Computed values

| compound | symmetry | case | experiment | theory | remark | result |
|---|---|---|---|---|---|---|
| wurtzite-stannite Cu$_{2}$CdSiS$_{4}$ | - | - | density = 4.258 g/cm³ (wurtz-stannite, 300 K, X-ray) | r2SCAN meta-GGA | - | mass per unit volume 4.30 g/cm^3; E$_{hull}$ (compound itself excluded from the hull) -17 meV/atom; crystal binding energy relative to isolated atoms 3.81 eV per atom |
| AuS$_{2}$Br | #12 | - | - | r²SCAN+rVV10 | - | formation energy -0.01 eV per atom |
| NaSrFeIrO$_{6}$ | #4 | - | - | r²SCAN+U | - | formation energy -1.77 eV per atom |
| K$_{2}$CuXeO$_{6}$ | #12 | - | - | r2SCAN meta-GGA | - | magnetic moment 0.00 μ_B/atom |
| Rb$_{2}$KCoF$_{6}$ | #71 | bands: r2scan | - | constrained RPA (on r²SCAN's bands without spin) | - | Hubbard parameter U of the frontier d bands in the constrained random-phase approximation 6.8 eV; Hund's exchange J$_{H}$ of the frontier d bands from constrained RPA 0.53 eV; U/W for the frontier d manifold in the constrained random-phase approximation 2.44 |
| Sr$_{2}$MnVO$_{6}$ | #225 | - | - | r²SCAN+U | - | magnetic moment 0.00 μ_B/atom |
| U3ZrN4Se2 | P-3m1 | - | - | r2SCAN meta-GGA | the magnetic order is undecided | maximum magnetic moment on an individual atom 1.59 Bohr magnetons; μ_0M_s 0.40 T; spin polarization ratio at the Fermi energy (absolute value) 100 %; FM stabilisation energy against the most favourable competing order 1 meV per magnetic atom |
| SrAs$_{2}$S$_{4}$ | #1 | - | - | r2SCAN meta-GGA | - | magnetic moment 0.00 μ_B/atom |
| PbSe | #63 | gap: HSE06, wavelength: 589, thickness: 500 | - | r²SCAN+rVV10 with independent particles and HSE06's gap, where absorption reaches 1 per μm | - | photon energy at which the absorption coefficient reaches 1 μm⁻¹ 1.37 eV |
| Na2C2 | Pa-3 | - | Na2C2 (I41/acd): density = 1.6 g/cm³ (X-ray) | r2SCAN meta-GGA | - | mass per unit volume 1.63 g/cm^3; E$_{hull}$ (compound itself excluded from the hull) 128 meV/atom; crystal binding energy relative to isolated atoms 4.22 eV per atom |
| Y2Mn6O9 | P-31m | - | - | a learned potential, which relaxed it where DFT didn't | - | equilibrium volume predicted by a machine-learned interatomic potential 12.16 Å³ per atom; formation energy after relaxation with a machine-learned potential only -2.530 eV per atom; ML-predicted energy above hull at the ML-relaxed geometry 82 meV/atom |
| RbAg4As2 | P63/mmc | - | - | r²SCAN+rVV10 | - | atomic volume 22.8 Å³ per atom |